DFT results

r2SCAN+U+rVV10 run on trigonal MnZrBr6 (manganese zirconium bromide) in P-31c, no. 163 finished: electron effective mass for density of states calculations = 9.7 m_0, effective density of states for electrons at T = 300 K = 7.6e+20 cm⁻³, ΔE to next CB (same spin) = 0.01 eV, effective mass of a hole (m*h) = 8.8 m_0, valence-band density-of-states effective mass = 15 m_0, Nv at 300 K = 1.5e+21 cm⁻³
r2SCAN+rVV10 run on rhombohedral CsTlPb2Br6 (cesium thallium lead bromide) in R3, no. 146 finished: electron effective mass for density of states calculations = 1.8 m_0, effective density of states for electrons at T = 300 K = 6.1e+19 cm⁻³, splitting between the lowest and second-lowest conduction bands = 0.01 eV, effective mass of a hole (m*h) = 0.37 m_0, valence-band density-of-states effective mass = 0.36 m_0, Nv at 300 K = 5.4e+18 cm⁻³
r2SCAN+U run on monoclinic BeMoF5 (beryllium molybdenum fluoride) in C2/c, no. 15 finished: electron effective mass for density of states calculations = 7.1 m_0, effective density of states for electrons at T = 300 K = 4.8e+20 cm⁻³, ΔE to next CB (same spin) = 0.43 eV, effective mass of a hole (m*h) = 50 m_0, valence-band density-of-states effective mass = 27 m_0, Nv at 300 K = 3.6e+21 cm⁻³
r2SCAN+rVV10 run on monoclinic C12H8O2N4 in C2/m, no. 12 finished: electron effective mass for density of states calculations = 3.7 m_0, effective density of states for electrons at T = 300 K = 1.8e+20 cm⁻³, splitting between the lowest and second-lowest conduction bands = 2.10 eV, effective mass of a hole (m*h) = 2.7 m_0, valence-band density-of-states effective mass = 2.9 m_0, Nv at 300 K = 1.2e+20 cm⁻³
r2SCAN+rVV10 run on triclinic C9H6N2S in P-1, no. 2 finished: electron effective mass for density of states calculations = 4.5 m_0, effective density of states for electrons at T = 300 K = 2.4e+20 cm⁻³, splitting between the lowest and second-lowest conduction bands = 0.01 eV, effective mass of a hole (m*h) = 3.9 m_0, valence-band density-of-states effective mass = 4.8 m_0, Nv at 300 K = 2.6e+20 cm⁻³
r²SCAN run on monoclinic Na3AgF7 (sodium silver fluoride) in Cm, no. 8 finished: electron effective mass for density of states calculations = 4.5 m_0, effective density of states for electrons at T = 300 K = 2.4e+20 cm⁻³, ΔE to next CB (same spin) = 0.24 eV, valence-band density-of-states effective mass = 21 m_0, Nv at 300 K = 2.4e+21 cm⁻³, spacing between the uppermost valence band and the next one of like spin = 0.08 eV
r2SCAN+rVV10 run on orthorhombic LaSeCl in Pnma, no. 62 finished: electron effective mass for density of states calculations = 0.65 m_0, effective density of states for electrons at T = 300 K = 1.3e+19 cm⁻³, splitting between the lowest and second-lowest conduction bands = 0.68 eV, effective mass of a hole (m*h) = 0.94 m_0, valence-band density-of-states effective mass = 1.1 m_0, Nv at 300 K = 3e+19 cm⁻³
r²SCAN run on triclinic AuNp(PO4)2 in P-1, no. 2 finished: electron effective mass for density of states calculations = 6.8 m_0, effective density of states for electrons at T = 300 K = 4.4e+20 cm⁻³, ΔE to next CB (same spin) = 0.01 eV, energy offset to the CBM of the other spin channel = 0.65 eV, effective mass of a hole (m*h) = 21 m_0, valence-band density-of-states effective mass = 19 m_0
r2SCAN+rVV10 run on monoclinic KAgZrSe3 (potassium silver zirconium selenide) in P21/m, no. 11 finished: electron effective mass for density of states calculations = 0.93 m_0, effective density of states for electrons at T = 300 K = 2.2e+19 cm⁻³, splitting between the lowest and second-lowest conduction bands = 0.18 eV, effective mass of a hole (m*h) = 0.70 m_0, valence-band density-of-states effective mass = 1.1 m_0, Nv at 300 K = 3.1e+19 cm⁻³
r2SCAN+rVV10 run on triclinic C13H12CuN2O8 in P-1, no. 2 finished: electron effective mass for density of states calculations = 20 m_0, effective density of states for electrons at T = 300 K = 2.2e+21 cm⁻³, ΔE to next CB (same spin) = 0.56 eV, valence-band density-of-states effective mass = 18 m_0, Nv at 300 K = 2e+21 cm⁻³, spacing between the uppermost valence band and the next one of like spin = 0.18 eV
r2SCAN+rVV10 run on monoclinic Ti(SO4)2 in C2/m, no. 12 finished: electron effective mass for density of states calculations = 9.0 m_0, effective density of states for electrons at T = 300 K = 6.8e+20 cm⁻³, splitting between the lowest and second-lowest conduction bands = 0.19 eV, effective mass of a hole (m*h) = 9.0 m_0, valence-band density-of-states effective mass = 8.2 m_0, Nv at 300 K = 5.9e+20 cm⁻³
r²SCAN run on orthorhombic Pb(HF2)2 in Fddd, no. 70 finished: electron effective mass for density of states calculations = 3.8 m_0, effective density of states for electrons at T = 300 K = 1.8e+20 cm⁻³, splitting between the lowest and second-lowest conduction bands = 0.53 eV, effective mass of a hole (m*h) = 2.5 m_0, valence-band density-of-states effective mass = 3.7 m_0, Nv at 300 K = 1.8e+20 cm⁻³
r2SCAN+rVV10 run on monoclinic C8H8N2Se in P21/c, no. 14 finished: electron effective mass for density of states calculations = 8.3 m_0, effective density of states for electrons at T = 300 K = 6e+20 cm⁻³, splitting between the lowest and second-lowest conduction bands = 0.00 eV, effective mass of a hole (m*h) = 6.9 m_0, valence-band density-of-states effective mass = 8.5 m_0, Nv at 300 K = 6.2e+20 cm⁻³
r²SCAN run on monoclinic SrGa2SiO6 in C2/c, no. 15 finished: electron effective mass for density of states calculations = 0.44 m_0, effective density of states for electrons at T = 300 K = 7.2e+18 cm⁻³, splitting between the lowest and second-lowest conduction bands = 1.85 eV, effective mass of a hole (m*h) = 2.7 m_0, valence-band density-of-states effective mass = 2.7 m_0, Nv at 300 K = 1.1e+20 cm⁻³
r²SCAN run on trigonal KPaTeO6 in P-31c, no. 163 finished: electron effective mass for density of states calculations = 19 m_0, effective density of states for electrons at T = 300 K = 2e+21 cm⁻³, splitting between the lowest and second-lowest conduction bands = 0.00 eV, effective mass of a hole (m*h) = 4.6 m_0, valence-band density-of-states effective mass = 8.0 m_0, Nv at 300 K = 5.7e+20 cm⁻³
r2SCAN+rVV10 run on Rb2NaLaCl6 in P21/c finished: electron effective mass for density of states calculations = 34 m_0, effective density of states for electrons at T = 300 K = 5.1e+21 cm⁻³, splitting between the lowest and second-lowest conduction bands = 0.00 eV, effective mass of a hole (m*h) = 17 m_0, valence-band density-of-states effective mass = 19 m_0, Nv at 300 K = 2.1e+21 cm⁻³
r2SCAN+rVV10 run on trigonal RhSeCl in P3m1, no. 156 finished: electron effective mass for density of states calculations = 4.2 m_0, effective density of states for electrons at T = 300 K = 2.2e+20 cm⁻³, splitting between the lowest and second-lowest conduction bands = 0.18 eV, effective mass of a hole (m*h) = 1.6 m_0, valence-band density-of-states effective mass = 6.4 m_0, Nv at 300 K = 4e+20 cm⁻³
r2SCAN+rVV10 run on monoclinic C6H11NO4 in C2, no. 5 finished: electron effective mass for density of states calculations = 3.1 m_0, effective density of states for electrons at T = 300 K = 1.4e+20 cm⁻³, splitting between the lowest and second-lowest conduction bands = 0.09 eV, effective mass of a hole (m*h) = 4.9 m_0, valence-band density-of-states effective mass = 9.7 m_0, Nv at 300 K = 7.5e+20 cm⁻³
r2SCAN+rVV10 run on monoclinic C4H7N3O in P21/c, no. 14 finished: electron effective mass for density of states calculations = 3.0 m_0, effective density of states for electrons at T = 300 K = 1.3e+20 cm⁻³, splitting between the lowest and second-lowest conduction bands = 0.01 eV, effective mass of a hole (m*h) = 8.4 m_0, valence-band density-of-states effective mass = 12 m_0, Nv at 300 K = 9.8e+20 cm⁻³
r²SCAN run on tetragonal Ba3Np2O7 (barium neptunium oxide) in I4/mmm, no. 139 finished: electron effective mass for density of states calculations = 2.8 m_0, effective density of states for electrons at T = 300 K = 1.2e+20 cm⁻³, ΔE to next CB (same spin) = 0.07 eV, effective mass of a hole (m*h) = 3.9 m_0, valence-band density-of-states effective mass = 5.3 m_0, Nv at 300 K = 3e+20 cm⁻³
r2SCAN+rVV10 run on trigonal Cs2TbDyS4 (cesium terbium dysprosium sulfide) in P-3m1, no. 164 finished: electron effective mass for density of states calculations = 1.2 m_0, effective density of states for electrons at T = 300 K = 3.1e+19 cm⁻³, splitting between the lowest and second-lowest conduction bands = 0.33 eV, effective mass of a hole (m*h) = 1.3 m_0, valence-band density-of-states effective mass = 3.7 m_0, Nv at 300 K = 1.8e+20 cm⁻³
r2SCAN+rVV10 run on triclinic C12H19BO3 in P-1, no. 2 finished: electron effective mass for density of states calculations = 5.1 m_0, effective density of states for electrons at T = 300 K = 2.9e+20 cm⁻³, splitting between the lowest and second-lowest conduction bands = 0.00 eV, effective mass of a hole (m*h) = 18 m_0, valence-band density-of-states effective mass = 8.2 m_0, Nv at 300 K = 5.8e+20 cm⁻³
r2SCAN+rVV10 run on C7H7IN2O3 in P-1 finished: electron effective mass for density of states calculations = 6.1 m_0, effective density of states for electrons at T = 300 K = 3.7e+20 cm⁻³, splitting between the lowest and second-lowest conduction bands = 0.11 eV, effective mass of a hole (m*h) = 3.7 m_0, valence-band density-of-states effective mass = 5.6 m_0, Nv at 300 K = 3.3e+20 cm⁻³
r2SCAN+rVV10 run on SrAg2GeSe4 in Pmn21 finished: electron effective mass for density of states calculations = 0.17 m_0, effective density of states for electrons at T = 300 K = 1.8e+18 cm⁻³, splitting between the lowest and second-lowest conduction bands = 0.80 eV, effective mass of a hole (m*h) = 0.73 m_0, valence-band density-of-states effective mass = 0.85 m_0, Nv at 300 K = 2e+19 cm⁻³